DFT results

(010)-oriented SrCuCo2F8 surface (Cmmm, No. 65), 10.8 Å film by r2SCAN+rVV10 -> ionization potential (IP) 5.59 eV
Sc2CrIr5B2 (P4/mbm, No. 127), B-site O, 1 in 8 by HSE06 -> net spin magnetic moment per cell 11.03 μ_B, largest single-site spin moment (m_max) 2.979 μ_B